Simulation summary

According to r2SCAN+rVV10, pyridine adsorbed on amorphous SiO2 with 4.1 Si-CH3 per nm² (molecularly adsorbed at 0.69 per nm²) (remark: one small patch, and a learned potential made the glass) has a closest-contact distance between adsorbate C and surface H atoms not bonded to each other of 2.57 angstrom.
According to r2SCAN+rVV10, SnMe4 adsorbed on hydroxylated α-Al2O3(0001), with 15.3 bridging OH per nm² (molecularly adsorbed at 0.73 per nm²) has a closest-contact distance between adsorbate C and surface H atoms not bonded to each other of 2.49 angstrom.
According to r2SCAN+rVV10, C2H2 adsorbed on Si(100)-(2×1), with one H on each dimer atom (coverage 0.85 per nm², intact) (remark: at best metastable, as a reacted form is lower in r2SCAN+rVV10) has a closest-contact distance between adsorbate C and surface H atoms not bonded to each other of 2.98 angstrom, a largest C-H bond length change upon adsorption of 0.001 angstrom and a largest C-C bond length change upon adsorption of 0.000 angstrom.
At the r2SCAN+rVV10 level, 3-hexyne adsorbed on amorphous Si3N4 with 4.3 NH2 and 4.3 NH per nm² (molecularly adsorbed at 0.86 per nm²) (remark: one small patch, and a learned potential made the glass; the surface is metastable, as it has a lower form; at best metastable, as a reacted form is lower in r2SCAN+rVV10) shows a closest-contact distance between adsorbate C and surface H atoms not bonded to each other of 2.42 angstrom.